Calculated properties

* wurtzite gallium nitride [No. 186], Ag<sub>i</sub> center, charge +2, spin 1/2, about Cs symmetry, nucleus: Ga with 4 N at 1.88 to 2.03 Å and 1 Ag at 2.53 Å, 4.24 Å from the atom with the most spin, mean of 2 alike: PBEsol on HSE06 geometries quadrupole coupling eQVzz/h of ⁶⁹Ga -30.6 MHz, net spin on the atom (in its Voronoi cell) 0.001 electrons